Simulation summary

According to r2SCAN+D3(BJ), La$_{4}$AsPI$_{4}$ in C2/m has a theoretical electronic band gap of 0.00 eV.